Calculations on a neutral gold vacancy (next to 3 Au, 3 Ga, 3 In and 1 Sn) in Au₃InGaSn intermetallic (No. 11) (calculated in a cell of 24 atoms) with hybrid DFT (HSE06) yield a D(E) averaged from about 0.4 eV below to about 0.4 eV above EF of 0.307 states/eV per atom.
Calculations on lithium-site lead (site 2 of 2) in lithium calcium hafnium fluoride Li₂CaHfF₈ (No. 82) (1 of 4 replaced) with hybrid DFT (HSE06) yield a c-axis lattice parameter of 10.32 Å, an average nearest-neighbor distance at the 4-coordinate dopant site of 2.482 Å and a relative change in volume per atom of 13.98 %.
With MS0, we obtain for bismuth-site beryllium in R-phase BiFeO₃ (1 of 8 replaced) a ΔE_sub of -0.5 eV.
Calculations on Mo₃Cu₄Al₄ intermetallic (No. 8) with r²SCAN+D3(BJ) yield a D(E) averaged from about 0.4 eV below to about 0.4 eV above EF of 0.472 states/eV per atom.
With GAM, we obtain for Au₄In₄Te₃Se₅ (No. 1) a formation energy per atom of -0.3 eV atom⁻¹.
With SevenNet-0 (machine-learned potential), we obtain for copper-site nickel (next to 4 Cu and 8 Rh) in Rh₄Cu₅ intermetallic (No. 139) (1 of 15 replaced) a ΔE_sub of -0.1 eV.
Calculations on the (010) surface plane of potassium tin hydride KSnH (No. 11) (11.4 Å thick film) with DFT (PBEsol) yield a theoretical lowest direct bandgap of 0.550 eV.
Calculations on molybdenum-site manganese in majindeite (Mg₂Mo₃O₈) (1 of 6 replaced) with DFT (r2SCAN) (remark: doubtful: a label or description may not fit the structure that was computed) yield a total magnetization of the cell of 1 μ_B and a largest single-site spin moment (m_max) of 1.968 μ_B.
Calculations on Na₆H₂ClF₃ (No. 8) with DFT (PBEsol) yield a bulk modulus B0 of 32 GPa.
With MN12-SX, we obtain for KAlSeS (No. 5) a theoretical Eg of 3.6 eV.
Calculations on the (100) surface plane of cesium sodium telluride CsNaTe (No. 129) (7.9 Å thick film) with DFT (LDA) yield a theoretical Eg of 1.4 eV.
Calculations on a neutral tungsten-on-rhodium antisite (next to 4 Co, 4 Rh and 4 Ti) in TiWRh₃Co₃ intermetallic (No. 115) (32-atom cell, chemical potentials of the pure elements) with SevenNet-l3i5 (machine-learned potential) yield an energy of formation of 0.9 eV.